Computed values

optB88-vdW//rev-vdW-DF2 predicts that the bond-breaking step that turns adsorbed AlCl3 into adsorbed AlCl2 plus chlorine adatom on Al/Ir-terminated IrAl(110) (remark: the same calculation in rev-vdW-DF2 missed its lab check; the saddle is mainly another motion than the bond's breaking) has an Ea from the adsorbed reactant of 0.32 eV and a transition-state energy referenced to the vapour-phase reactant of -1.75 eV. harmonic transition-state theory on rev-vdW-DF2 gives the reaction C2H2* → 2 CH* on Rh(111) precovered with 4.0 N per nm² (1.01 nm² cell) (remark: this method missed its lab check on clean surfaces' barriers; the saddle has no imaginary mode on a rigid slab; any barrier to entering the layer is left out; DFT didn't follow the whole path) a log₁₀ of the reaction probability per gas-surface collision at 300 °C, without blocking by the layer of 0.0. TASK on r2SCAN+rVV10 geometries predicts that a wurtzite AlN(0001) film sandwiched between Ti-terminated TiN(111) electrodes under short-circuit conditions (10 cation layers thick, rock-salt TiN strained to match the film, abrupt interfaces, single domain) (remark: the same calculation in r2SCAN+rVV10 missed its lab check; sensitive to spin; includes any change in the interface's bonding) has an n-type Schottky barrier for P away from the electrode relative to P toward it of -0.57 eV. LAK on r2SCAN geometries gives an O atom (bonded to 3 Zn; 3.16 Å from the defect) at an O vacancy (charge +2; the missing O was bonded to 2 In and 2 Zn; nearest metals In at 2.4 Å, Zn at 2.7 Å, In at 2.8 Å, Zn at 3.2 Å and In at 3.6 Å) in amorphous In-Ga-Zn oxide (In:Ga:Zn = 2:1:2) (remark: such values missed their lab check; a learned potential made the glass; includes a lasting rearrangement of the glass) a C_Q (e²qQ/h) of ¹⁷O of 4.69 MHz.